{"formula": "Mg4Ag2ZnGa2", "sg": "P-1", "xc": "r2SCAN", "imaginary part of the interband dielectric function at 3 eV": 9.5, "imaginary part of the interband dielectric function at 5 eV": 2.1}
{"formula": "ordered Ba0.25Sr0.75Mg", "sg": "P4/mmm", "xc": "r2SCAN", "imaginary part of the interband dielectric function at 3 eV": 5.4, "imaginary part of the interband dielectric function at 5 eV": 1.6}
{"formula": "Ac2Ni2In", "sg": "Cmmm", "xc": "r2SCAN", "imaginary part of the interband dielectric function at 0.5 eV": 67, "imaginary part of the interband dielectric function at 0.75 eV": 53, "imaginary part of the interband dielectric function at 1 eV": 33, "imaginary part of the interband dielectric function at 1.25 eV": 27, "imaginary part of the interband dielectric function at 1.5 eV": 26, "imaginary part of the interband dielectric function at 2 eV": 20}
{"formula": "MgIr5Zn6", "sg": "Immm", "xc": "r2SCAN", "imaginary part of the interband dielectric function at 0.5 eV": 54, "imaginary part of the interband dielectric function at 0.75 eV": 31, "imaginary part of the interband dielectric function at 1 eV": 30, "imaginary part of the interband dielectric function at 1.25 eV": 30, "imaginary part of the interband dielectric function at 1.5 eV": 26, "imaginary part of the interband dielectric function at 2 eV": 22}
{"formula": "ZnGa6Sn", "sg": "P-1", "xc": "r2SCAN", "imaginary part of the interband dielectric function at 3 eV": 11, "imaginary part of the interband dielectric function at 5 eV": 1.8}
{"formula": "BaIn2Sn9", "sg": "R-3m", "xc": "r2SCAN", "imaginary part of the interband dielectric function at 3 eV": 13, "imaginary part of the interband dielectric function at 5 eV": 2.6}
{"formula": "Ag3Sn", "sg": "Imm2", "xc": "r2SCAN", "imaginary part of the interband dielectric function at 3 eV": 6.9, "imaginary part of the interband dielectric function at 5 eV": 4.3}
{"formula": "Pd7In3", "sg": "C2/m", "xc": "r2SCAN", "imaginary part of the interband dielectric function at 0.5 eV": 70, "imaginary part of the interband dielectric function at 0.75 eV": 43, "imaginary part of the interband dielectric function at 1 eV": 36, "imaginary part of the interband dielectric function at 1.25 eV": 36, "imaginary part of the interband dielectric function at 1.5 eV": 29, "imaginary part of the interband dielectric function at 2 eV": 19}
{"formula": "Mg2NiCu", "sg": "Fm-3m", "xc": "r2SCAN", "imaginary part of the interband dielectric function at 0.5 eV": 57, "imaginary part of the interband dielectric function at 0.75 eV": 26, "imaginary part of the interband dielectric function at 1 eV": 10, "imaginary part of the interband dielectric function at 1.25 eV": 9.6, "imaginary part of the interband dielectric function at 1.5 eV": 11, "imaginary part of the interband dielectric function at 2 eV": 20}
{"formula": "Zr2Mn", "sg": "P-3m1", "xc": "r2SCAN", "imaginary part of the interband dielectric function at 0.5 eV": 102, "imaginary part of the interband dielectric function at 0.75 eV": 71, "imaginary part of the interband dielectric function at 1 eV": 53, "imaginary part of the interband dielectric function at 1.25 eV": 46, "imaginary part of the interband dielectric function at 1.5 eV": 32, "imaginary part of the interband dielectric function at 2 eV": 21}
{"formula": "Mg3RhBi", "sg": "Pmma", "xc": "r2SCAN", "imaginary part of the interband dielectric function at 0.5 eV": 41, "imaginary part of the interband dielectric function at 0.75 eV": 25, "imaginary part of the interband dielectric function at 1 eV": 16, "imaginary part of the interband dielectric function at 1.25 eV": 19, "imaginary part of the interband dielectric function at 1.5 eV": 19, "imaginary part of the interband dielectric function at 2 eV": 16}
{"formula": "CaMgAl", "sg": "Amm2", "xc": "r2SCAN", "imaginary part of the interband dielectric function at 3 eV": 8.4, "imaginary part of the interband dielectric function at 5 eV": 3.5}
{"formula": "Ca4In3", "sg": "R-3", "xc": "r2SCAN", "imaginary part of the interband dielectric function at 3 eV": 7.2, "imaginary part of the interband dielectric function at 5 eV": 3.8}
{"formula": "CaY5N6", "sg": "C2/m", "xc": "r2SCAN", "imaginary part of the interband dielectric function at 0.5 eV": 13, "imaginary part of the interband dielectric function at 0.75 eV": 6.4, "imaginary part of the interband dielectric function at 1 eV": 3.2, "imaginary part of the interband dielectric function at 1.25 eV": 1.6, "imaginary part of the interband dielectric function at 1.5 eV": 0.94, "imaginary part of the interband dielectric function at 2 eV": 3.9}
{"formula": "TiNi4Ge", "sg": "C2/m", "xc": "r2SCAN", "imaginary part of the interband dielectric function at 3 eV": 21, "imaginary part of the interband dielectric function at 5 eV": 9.8}
{"formula": "RbZn3F9", "sg": "P6/mmm", "xc": "r2SCAN", "imaginary part of the interband dielectric function at 0.5 eV": 11, "imaginary part of the interband dielectric function at 0.75 eV": 2.6, "imaginary part of the interband dielectric function at 1 eV": 2.9, "imaginary part of the interband dielectric function at 1.25 eV": 1.5, "imaginary part of the interband dielectric function at 1.5 eV": 0.27, "imaginary part of the interband dielectric function at 2 eV": 1.4}
{"formula": "Mg7Bi", "sg": "Fm-3m", "xc": "r2SCAN", "imaginary part of the interband dielectric function at 3 eV": 6.2, "imaginary part of the interband dielectric function at 5 eV": 1.4}
{"formula": "Sc3Ti", "sg": "P63/mmc", "xc": "r2SCAN", "imaginary part of the interband dielectric function at 0.5 eV": 35, "imaginary part of the interband dielectric function at 0.75 eV": 33, "imaginary part of the interband dielectric function at 1 eV": 25, "imaginary part of the interband dielectric function at 1.25 eV": 25, "imaginary part of the interband dielectric function at 1.5 eV": 23, "imaginary part of the interband dielectric function at 2 eV": 22}
{"formula": "TiCu2Al3", "sg": "Cmmm", "xc": "r2SCAN", "imaginary part of the interband dielectric function at 0.5 eV": 32, "imaginary part of the interband dielectric function at 0.75 eV": 24, "imaginary part of the interband dielectric function at 1 eV": 22, "imaginary part of the interband dielectric function at 1.25 eV": 19, "imaginary part of the interband dielectric function at 1.5 eV": 20, "imaginary part of the interband dielectric function at 2 eV": 19}
{"formula": "CaNiCu11", "sg": "C2/m", "xc": "r2SCAN", "imaginary part of the interband dielectric function at 0.5 eV": 94, "imaginary part of the interband dielectric function at 0.75 eV": 56, "imaginary part of the interband dielectric function at 1 eV": 39, "imaginary part of the interband dielectric function at 1.25 eV": 25, "imaginary part of the interband dielectric function at 1.5 eV": 18, "imaginary part of the interband dielectric function at 2 eV": 13}
{"formula": "NiAsSe", "sg": "Pca21", "xc": "r2SCAN", "imaginary part of the interband dielectric function at 3 eV": 22, "imaginary part of the interband dielectric function at 5 eV": 8.3}
{"formula": "Ti2AsN", "sg": "R3m", "xc": "r2SCAN", "imaginary part of the interband dielectric function at 0.5 eV": 70, "imaginary part of the interband dielectric function at 0.75 eV": 53, "imaginary part of the interband dielectric function at 1 eV": 40, "imaginary part of the interband dielectric function at 1.25 eV": 30, "imaginary part of the interband dielectric function at 1.5 eV": 26, "imaginary part of the interband dielectric function at 2 eV": 21}
{"formula": "Ba2CuAu2", "sg": "C2/m", "xc": "r2SCAN", "imaginary part of the interband dielectric function at 3 eV": 5.4, "imaginary part of the interband dielectric function at 5 eV": 4.4}
{"formula": "BaPd3Si", "sg": "Imma", "xc": "r2SCAN", "imaginary part of the interband dielectric function at 0.5 eV": 28, "imaginary part of the interband dielectric function at 0.75 eV": 20, "imaginary part of the interband dielectric function at 1 eV": 17, "imaginary part of the interband dielectric function at 1.25 eV": 14, "imaginary part of the interband dielectric function at 1.5 eV": 15, "imaginary part of the interband dielectric function at 2 eV": 18}
{"formula": "Rb8PaO6", "sg": "R-3", "xc": "r2SCAN+rVV10", "imaginary part of the interband dielectric function at 3 eV": 0.38, "imaginary part of the interband dielectric function at 5 eV": 2.0}
{"formula": "YbCo2Si2", "sg": "I4/mmm", "xc": "r2SCAN", "imaginary part of the interband dielectric function at 0.5 eV": 55, "imaginary part of the interband dielectric function at 0.75 eV": 45, "imaginary part of the interband dielectric function at 1 eV": 36, "imaginary part of the interband dielectric function at 1.25 eV": 26, "imaginary part of the interband dielectric function at 1.5 eV": 20, "imaginary part of the interband dielectric function at 2 eV": 14}
{"formula": "Sr2Pt3Zn4", "sg": "Cmce", "xc": "r2SCAN", "imaginary part of the interband dielectric function at 0.5 eV": 76, "imaginary part of the interband dielectric function at 0.75 eV": 50, "imaginary part of the interband dielectric function at 1 eV": 33, "imaginary part of the interband dielectric function at 1.25 eV": 22, "imaginary part of the interband dielectric function at 1.5 eV": 20, "imaginary part of the interband dielectric function at 2 eV": 15}
{"formula": "Ca2RhPt3Al4", "sg": "P-4m2", "xc": "r2SCAN", "imaginary part of the interband dielectric function at 3 eV": 7.3, "imaginary part of the interband dielectric function at 5 eV": 5.3}
{"formula": "TaNb5Sn2", "sg": "P-4m2", "xc": "r2SCAN", "imaginary part of the interband dielectric function at 0.5 eV": 84, "imaginary part of the interband dielectric function at 0.75 eV": 50, "imaginary part of the interband dielectric function at 1 eV": 36, "imaginary part of the interband dielectric function at 1.25 eV": 34, "imaginary part of the interband dielectric function at 1.5 eV": 29, "imaginary part of the interband dielectric function at 2 eV": 25}
{"formula": "BaRh3P2", "sg": "C2/m", "xc": "r2SCAN", "imaginary part of the interband dielectric function at 3 eV": 9.7, "imaginary part of the interband dielectric function at 5 eV": 5.9}
{"formula": "Y3Au2Zn9", "sg": "Immm", "xc": "r2SCAN", "imaginary part of the interband dielectric function at 3 eV": 9.7, "imaginary part of the interband dielectric function at 5 eV": 7.8}
{"formula": "PrCoSi", "sg": "P4/nmm", "xc": "r2SCAN", "imaginary part of the interband dielectric function at 3 eV": 13, "imaginary part of the interband dielectric function at 5 eV": 9.7}